Calculated properties

the gas-phase reaction SnMe3(iPr) → SnMe3 + iPr by r2SCAN-D4//PBE0-D3(BJ) -> bond dissociation enthalpy at 298 K 226.8 kJ/mol
gas-phase reaction Hf(SiCl3)Cl3 → HfCl3 + SiCl3 by ωB97M-V//PBE0-D3(BJ) (remark: not checked against measurements) -> bond dissociation enthalpy at 298 K 265.1 kJ/mol, Gibbs energy of reaction at 298 K and 1 bar 212 kJ/mol, Gibbs energy of reaction at 500 K and 1 bar 173 kJ/mol, Gibbs energy of reaction at 700 K and 1 bar 134 kJ/mol
gas-phase reaction SeMe(NCO) → SeMe + NCO by r2SCAN-D4//PBE0-D3(BJ) (remark: not checked against measurements) -> bond dissociation enthalpy at 298 K 246.6 kJ/mol
gas-phase reaction PMe2(SiMe3) → PMe2 + SiMe3 by r2SCAN-D4//PBE0-D3(BJ) -> bond dissociation enthalpy at 298 K 275.5 kJ/mol
gas-phase reaction VMe4 → VMe3 + Me by r2SCAN-D4//PBE0-D3(BJ) -> bond dissociation enthalpy at 298 K 226.9 kJ/mol
the gas-phase reaction Ga(triaz) → Ga + triaz, triaz: 1,3-diisopropyltriazenido by CCSD(T)//PBE0-D3(BJ) (remark: not checked against measurements; the program warned about an electronic state) -> bond dissociation enthalpy at 298 K 365.1 kJ/mol
gas-phase reaction Lu(OMe)3 → Lu(OMe)2 + OMe by CCSD(T)//PBE0-D3(BJ) (remark: not checked against measurements) -> bond dissociation enthalpy at 298 K 446.7 kJ/mol
gas-phase reaction MnCp(CO)2(N2) → MnCp(CO)2 + N2 by CCSD(T)//PBE0-D3(BJ) (remark: a ground state's spin is unsure) -> bond dissociation enthalpy at 298 K 117.2 kJ/mol
gas-phase reaction BCl2(NEt2) → BCl(NEt2) + Cl by PBE0-D3(BJ) (remark: not checked against measurements) -> bond dissociation enthalpy at 298 K 495.8 kJ/mol, reaction entropy at 298 K and 1 bar 151 J/(mol K)
gas-phase reaction YCl3(OH2) → YCl3 + H2O by ωB97M-V//PBE0-D3(BJ) (remark: not checked against measurements) -> bond dissociation enthalpy at 298 K 115.6 kJ/mol, Gibbs energy of reaction at 298 K and 1 bar 80 kJ/mol, Gibbs energy of reaction at 500 K and 1 bar 55 kJ/mol, Gibbs energy of reaction at 700 K and 1 bar 30 kJ/mol
gas-phase reaction TeH(NHMe) → TeH + NHMe by ωB97M-V//PBE0-D3(BJ) (remark: not checked against measurements; spin-orbit coupling is treated only roughly) -> bond dissociation enthalpy at 298 K 183.8 kJ/mol, Gibbs energy of reaction at 298 K and 1 bar 139 kJ/mol, Gibbs energy of reaction at 500 K and 1 bar 109 kJ/mol, Gibbs energy of reaction at 700 K and 1 bar 80 kJ/mol
gas-phase reaction SiMe3(CF3) → SiMe2(CF3) + Me by PBE0-D3(BJ) -> bond dissociation enthalpy at 298 K 378.7 kJ/mol, reaction entropy at 298 K and 1 bar 173 J/(mol K)
gas-phase reaction TiCl2(NH2)2 → TiCl(NH2)2 + Cl by r2SCAN-D4//PBE0-D3(BJ) -> bond dissociation enthalpy at 298 K 436.7 kJ/mol
the gas-phase reaction SnCl(OH)3 → Sn(OH)3 + Cl by r2SCAN-D4//PBE0-D3(BJ) -> bond dissociation enthalpy at 298 K 356.9 kJ/mol
the gas-phase reaction MnCp(CO)3 → MnCp(CO)2 + CO by ωB97M(2)//PBE0-D3(BJ) (remark: this method missed its lab check; far from the other functionals; a ground state's spin is unsure) -> bond dissociation enthalpy at 298 K 310.9 kJ/mol
the gas-phase reaction SbBr3 → SbBr2 + Br by ωB97M(2)//PBE0-D3(BJ) -> bond dissociation enthalpy at 298 K 268.0 kJ/mol